According to r²SCAN, a neutral Si monovacancy (site 4 of 4) in ordered W0.25Mo0.75Si2 (space group C2/m) (supercell size: 36 atoms) has a density of states within about 0.4 eV of the Fermi level of 0.317 states/eV per atom.